- Al1 Mo3 (space group Pm-3n, No. 223), Cr3Si-type, (001)[110] shear, other stress components relaxed: r²SCAN d(Mo–Al) of the most stretched bond at shear strain γ = 0% 2.765 Å, d(Mo–Al) of the most stretched bond at shear strain γ = 1.4% 2.775 Å, d(Mo–Al) of the most stretched bond at shear strain γ = 3.5% 2.790 Å, d(Mo–Al) of the most stretched bond at shear strain γ = 7% 2.819 Å, d(Mo–Al) of the most stretched bond at shear strain γ = 10.5% 2.853 Å, d(Mo–Al) of the most stretched bond at shear strain γ = 14% 2.891 Å